First-principles data

| Compound | Symmetry | Theory | Result |
|---|---|---|---|
| bismuth iron aluminum oxide Bi4FeAl7O18 | P2, #3 | r²SCAN+U | splitting between the top valence band and the next same-spin band 0.17 eV |
| silver chromium vanadium sulfide Ag2CrV2S6 | C2/m, #12 | r²SCAN shifted to the HSE06 gap | refractive index at 589 nm for light polarized at 5° to a 2.00; refractive index at 589 nm for light polarized nearly perpendicular to the ab plane 2.96; n (E ∥ b, λ = 589 nm) 3.37 |
| thallium palladium fluoride Tl3PdF6 | I4/m, #87 | r2SCAN | electron effective mass 4.50 m_0 |
| C22H16Cl4CuS18 | P-1, #2 | r²SCAN+rVV10 | mh* at 14° from [1−10] 7.2 m_0; hole effective mass at 14° from the normal to the ab plane 18 m_0 |
| Pd4Pt5In4 | I4/m | r2SCAN | G-modulus 46.5 GPa; Young's modulus E 128 GPa; Poisson's ratio σ 0.38; theoretical density 14.4 g/cm^3; bulk modulus −V(∂P/∂V) 174 GPa; universal elastic anisotropy (AU) 0.49 |
| calcium iron aluminum oxide Ca8Fe5Al3O20 | P1, #1 | HSE06 | computed energy gap 3.60 eV |
| sodium lithium manganese oxide NaLiMnO3 | C2/m, #12 | r²SCAN+U | effective mass of holes at 3° to the a-axis 4.3 m_0; hole effective mass along b 4.9 m_0; hole effective mass at 3° from the normal to the ab plane 10 m_0 |
| platinum gallium antimonide Pt3Ga2Sb | Cmcm, #63 | r2SCAN | electronic DOS at the Fermi energy 0.39 per eV per atom |
| Y-Pd-Ga compound YPdGa4 | Cmcm, #63 | r2SCAN | Im ε_inter at ħω = 3 eV 16; Im ε_inter at ħω = 5 eV 6.3 |
| scandium manganese tin germanide ScMn6Sn2Ge4 | P6/mmm, #191 | r2SCAN | D(EF) with spin-orbit interaction 0.37 per eV per atom |
| cesium potassium iridium oxide Cs2K2IrO4 | C2/m, #12 | r2SCAN | electron density-of-states effective mass 15 m_0; conduction band effective density of states Nc at 300 K 1.4e+21 cm⁻³; separation between the lowest conduction band and the next one of the same spin 0.00 eV; mdh* 17 m_0; valence band effective density of states Nv at 300 K 1.8e+21 cm⁻³; splitting between the top valence band and the next same-spin band 0.48 eV |
| silver americium chloride AgAm2Cl8 | C2/m, #12 | r²SCAN+rVV10 | computed insulating-spin bandgap 3.25 eV |
| Au-Ga-Al compound Au8GaAl2 | C2/m, #12 | r2SCAN | Drude plasma energy ħΩ_p 5.61 eV; square root of the mean-square Fermi velocity 9.99 ×10⁵ m/s; ρλ 16.3 ×10⁻¹⁶ Ω m²; plasma frequency along the direction where it is lowest 4.96 eV; highest plasma frequency ωp in any direction 5.96 eV; product of bulk resistivity and mean free path (ρ0λ) along the optimal axis 14.5 ×10⁻¹⁶ Ω m² |
| LaMgAg2Al | I-4m2 | r2SCAN | Drude plasma energy ħΩ_p 4.93 eV; square root of the mean-square Fermi velocity 5.00 ×10⁵ m/s; ρλ 11.1 ×10⁻¹⁶ Ω m²; plasma frequency along the direction where it is lowest 4.04 eV; highest plasma frequency ωp in any direction 5.32 eV; product of bulk resistivity and mean free path (ρ0λ) along the optimal axis 9.30 ×10⁻¹⁶ Ω m² |
| actinium scandium tungsten oxide AcScWO6 | P-31c, #163 | r2SCAN | electron occupation of the 5d subshell per tungsten atom 3.0; occupied W 5d band centre relative to the VBM -4.03 eV; electron occupation of the 2p subshell per oxygen atom 4.9; occupied O 2p band centre relative to the VBM -1.95 eV |
| rubidium lithium vanadium oxide Rb2LiVO4 | Cmc21, #36 | r2SCAN | convex hull distance ΔE_hull 0.0 meV per atom; cohesive energy (E_coh) 4.83 eV/atom; theoretical density 3.61 g/cm^3 |